DFT results

With RPBE, we obtain for cubic CoAl intermetallic [Pm-3m, #221] (stretched equally in all directions within (100), thickness unconstrained) (remark: past the first instability in r2SCAN) an average in-plane true stress at 18% biaxial strain of 28.0 GPa, an average in-plane true stress at 20% biaxial strain of 28.2 GPa, an average in-plane true stress at 22% biaxial strain of 28.3 GPa, an average in-plane true stress at 24% biaxial strain of 28.2 GPa, an average in-plane true stress at 26% biaxial strain of 27.9 GPa and an average in-plane true stress at 28% biaxial strain of 27.4 GPa.
With RPBE, we obtain for cubic zirconium nitride ZrN [Fm-3m, #225] (stretched equally in all directions within (100), thickness unconstrained) (remark: past the first instability in r2SCAN) an average in-plane true stress at 10% biaxial strain of 29.0 GPa, an average in-plane true stress at 12% biaxial strain of 30.2 GPa, an average in-plane true stress at 14% biaxial strain of 30.3 GPa, an average in-plane true stress at 16% biaxial strain of 30.1 GPa and an average in-plane true stress at 18% biaxial strain of 29.5 GPa.
Calculations on cubic PtAl$_{2}$ intermetallic [Fm-3m, #225] (C1 (fluorite) structure, balanced biaxial tensile strain in (110), out-of-plane lattice spacing relaxed) with PBEsol (remark: past the first instability in r2SCAN) yield an average in-plane true stress at 4% biaxial strain of 4.78 GPa, an average in-plane true stress at 4.5% biaxial strain of 4.92 GPa, an average in-plane true stress at 5% biaxial strain of 4.89 GPa and an average in-plane true stress at 6% biaxial strain of 4.19 GPa.
Calculations on cubic Al$_{3}$Sc intermetallic [Pm-3m, #221] (L1_2 structure, equibiaxial tension in the (110) plane with equal in-plane strains, free along the normal) with PBEsol yield an average in-plane true stress at 0.8% biaxial strain of 1.70 GPa, an average in-plane true stress at 2% biaxial strain of 3.99 GPa, an average in-plane true stress at 4% biaxial strain of 7.17 GPa, an average in-plane true stress at 6% biaxial strain of 9.82 GPa, an average in-plane true stress at 8% biaxial strain of 11.8 GPa and an average in-plane true stress at 10% biaxial strain of 13.1 GPa.